Computed values

| Formula | Symmetry | Case | Theory | Calculated minimum direct energy gap [eV] |
|---|---|---|---|---|
| Si3Ge3N8 | Pm | +0.5% biaxial strain in the (001) plane | HSE06@PBE | 4.615 |